- monoclinic BiSbCl8 (P2_1/c), (011) slab: r2SCAN+rVV10 ionization potential 8.17 eV
- Si2Sb2Te (P2/c): r2SCAN+rVV10 ρ 5.17 g/cc, formation energy ΔE_cp relative to the most competing phases 37 meV atom⁻¹, cohesive energy 3.55 eV per atom, DOS(E_F) 0.07 per eV per atom
- tetragonal TiW4SiB2 (I4/mcm), (100) slab: r²SCAN specific surface energy 3.41 J/m2
- triclinic HfWO5 (P-1): r2SCAN+rVV10 ρ 8.74 g/cc, formation energy ΔE_cp relative to the most competing phases 25 meV atom⁻¹, cohesive energy 7.15 eV per atom
- monoclinic TiO (C2/m): r2SCAN+U total magnetic moment per atom 0.00 μB per atom
- tetragonal Mn7Si2O18 (P4_2/mnm): r2SCAN+U volume 8.9 Å³/atom
- hexagonal KCdOF (P6_3mc): r2SCAN+rVV10 volume 17.5 Å³/atom
- hexagonal La2Be2GeAs (P6_3mc), (10-13) slab: r²SCAN specific surface energy 1.17 J/m2
- monoclinic AlWO5 (Pc): HSE06+D3 total magnetic moment per atom 0.00 μB per atom
- monoclinic Mn2CrSbS6 (C2/c): r2SCAN+rVV10 (remark: the magnetic order is undecided) largest local moment 4.09 μB, abs((N_↑ − N_↓)/(N_↑ + N_↓)) at E_F 67 %
- orthorhombic MnCo (Imma), (100) slab: r²SCAN work function 3.79 eV
- Re2Mn2C (P-3m1): r²SCAN ρ 13.70 g/cc, cohesive energy 5.80 eV per atom, DOS(E_F) 0.573 per eV per atom
- orthorhombic NaV2O4 (Pnma): r2SCAN+U largest local moment 1.46 μB, μ_0M_s 0.49 T, E(lowest non-FM order) − E(FM) 16 meV per magnetic atom
- monoclinic Ba3Ca2O5 (C2/m): r²SCAN ρ 5.32 g/cc, formation energy ΔE_cp relative to the most competing phases 44 meV atom⁻¹, cohesive energy 5.35 eV per atom
- orthorhombic HfFe4Si2 (Pnnm), (010) slab: r²SCAN specific surface energy 2.43 J/m2
- triclinic TiNb2O5 (P-1): r2SCAN+U volume 12.4 Å³/atom
- CuNiO2 (C2/m): r2SCAN+U volume 9.6 Å³/atom
- Sc2SnO5 (Pbcn), no spin: r²SCAN theoretical smallest direct band-gap energy E_g,dir 3.99 eV
- triclinic Cs8O(N3)3(SeO4)F (P1): r2SCAN+rVV10 bulk modulus 14 GPa
- tetragonal MnSi2 (I4/mmm): PBEsol+DMFT at 600 K with a fixed double counting, paramagnetic DMFT gap in the paramagnetic phase 0.0 eV, largest unscreened (instantaneous) local moment along one axis within DMFT 1.95 μB, largest long-lived local moment along one axis in paramagnetic DMFT 0.87 μB
- triclinic HfTi2N4 (P-1): r²SCAN volume 11.5 Å³/atom
- orthorhombic Y3AlSb4 (Pmn2_1): r2SCAN+rVV10 heat of formation -1.02 eV per atom
- rhombohedral CaCu3GeTc3O12 (R-3): r2SCAN+U heat of formation -1.69 eV per atom
- monoclinic Mg2FeO3 (P2_1/m): r2SCAN+U spin-spiral energy gain over the lowest collinear state 0.0 meV per magnetic atom, spin rotation per unit length along the spiral propagation direction 0 ° per nm, deviation from collinearity of the nearest mutually rotated spins in the spin spiral 0.00 deg, share of the cost of twisting the spins removed by exchange frustration 5 %